DFT results

Crystal  Case  Theory  Remark  Result
the reaction CH3C(O)O* → CH2C(O)O* + H* on Ru(0001)  -  rev-vdW-DF2  not checked against measurements  reaction energy (each species adsorbed separately) 0.03 eV
MoO2I2* + H* → MoO2I* + HI* step on the (110) surface of Mo  -  rev-vdW-DF2  this method puts whole depositions too far uphill; a bond is so stretched that an adsorbate may be little more than its pieces  reaction energy (each species adsorbed separately) 2.09 eV
the reaction Al(C2H5)2I* → Al(C2H5)2* + I* on Al-terminated θ-CuAl2(001)  -  rev-vdW-DF2  this method puts whole depositions too far uphill  reaction energy (each species adsorbed separately) 0.19 eV
SiN(CH3)2* + H* → HN(CH3)2* + Si* on the silicon-terminated (112) surface of tetragonal MoSi2  -  optB88-vdW//rev-vdW-DF2  not checked against measurements  reaction energy (each species adsorbed separately) 0.01 eV
reaction RhCp(CO)* → Rh(CO)* + (Cp)* on Rh(111)  -  optB88-vdW//rev-vdW-DF2  this method puts whole depositions too far uphill  reaction energy (each species adsorbed separately) -0.09 eV
otherwise clean Si(001)-2×1, strained by −1.5% in its plane  reaction GeH3* → GeH2* + H* (decomposition of an adsorbed fragment; the group's H moves to a surface Si atom that is three or more bonds from its site, and its Ge atom bonds to a surface Si atom that is bonded to its site) at the two atoms of one dimer (Si-GeH3 and Si-H), 2.29 nm² cell  HSE06-D3(BJ)//r²SCAN+rVV10  not checked against measurements; a bare dimer is flat rather than buckled in some state; its electronic state is in doubt; other bonds change too; the path was followed in a higher electronic state  reaction energy 0.00 eV
otherwise H-covered AlN(0001)  reaction H2(g) + Cl* → H* + HCl(g) (exchange with a surface group; the molecule's H atom bonds to the surface group's Cl atom, and the rest of the molecule stays on the surface) at a surface Al atom, H on three top atoms in four, a neighbouring Al bears H, 1.00 nm² cell  r²SCAN+rVV10  not checked against measurements  reaction energy (from the separated reactants to the separated products) 1.64 eV
bare tungsten(110)  reaction Ru(EtCp)2 → C14H17Ru* + H* (by C-H scission; Ru(EtCp)2 = bis(ethylcyclopentadienyl)ruthenium), surface cell area 1.13 nm²  optB88-vdW//r²SCAN+rVV10  not checked against measurements  reaction energy (from the separated reactants to the adsorbed products) -4.04 eV
surface reaction SiBrI2(ads) → SiBrI(ads) + I(ads) on C49-TiSi2(021) with Si termination (lattice parameters a < c < b)  -  RPBE//rev-vdW-DF2  not checked against measurements; the surface itself rearranges; an adsorbate has partly split  reaction energy (each species adsorbed separately) -0.73 eV
a-SiO2 slab with 4.1 surface OH per nm²  reaction BuCCH → C6H9* + H* (by C-H scission, opening one of the surface's Si-O bonds; BuCCH = 1-hexyne), surface cell area 1.45 nm²  HSE06-D3(BJ)//r²SCAN+rVV10  not checked against measurements; one patch of a glass that a learned potential made; the slab has a lower form  reaction energy (from the separated reactants to the adsorbed products, with the surface annealed) -0.42 eV
SiH2N(C(CH3)(NCH3))(CH3)* → SiHN(C(CH3)(NCH3))(CH3)* + H* on the Ni-terminated δ-Ni2Si(100) surface (b < a < c)  -  RPBE//rev-vdW-DF2  not checked against measurements  reaction energy (each species adsorbed separately) -0.20 eV
Ir(cyclo-C(CHCH3)CHCHCHCH)(CO)2* → Ir(CO)2* + cyclo-C(CHCH3)CHCHCHCH* on Ir(111)  -  rev-vdW-DF2  this method puts whole depositions too far uphill  reaction energy (each species adsorbed separately) -0.12 eV
ALD surface step Al(CH3CH(CH2)CH3)(CH2CHCH2)* → Al(CH2CHCH2)* + CH3CH(CH2)CH3* on the Al/Rh-terminated RhAl(110) slab  -  RPBE//rev-vdW-DF2  this method puts whole depositions too far uphill  reaction energy (each species adsorbed separately) 0.37 eV
a-HfO2 slab with 6.7 surface OH per nm²  reaction O-H* + Hf(MeCp)2Me(OMe) → O-Hf(MeCp)2(OMe)* + CH4 (Hf(MeCp)2Me(OMe) = methoxo(methyl)bis(methylcyclopentadienyl)hafnium) at a full inhibitor layer of bis(dimethylamino)dimethylsilane (bound by SiMe2(NMe2)2 + H* → SiC4H12N* + C2H7N; 1.7 per nm²), surface cell area 1.19 nm²  optB88-vdW//r²SCAN+rVV10  not checked against measurements; a surface atom is drawn up, over an unknown barrier; one patch of a glass that a learned potential made; the separated products may be too high  reaction energy (from the separated reactants to the separated products) -1.05 eV
β-Si3N4(0001) with 6.0 F and 6.0 NH per nm²  etch step (*N)SiF3 + *Si-F → *N-*Si + SiF4(g), where the two that stay were already bonded before the step (SiF4 leaving, with a neighbour's F; once the site has reacted with 2 HF), 1.50 nm² cell  r²SCAN+rVV10  this method missed its lab check on desorption  reaction energy (to the separated products) 3.19 eV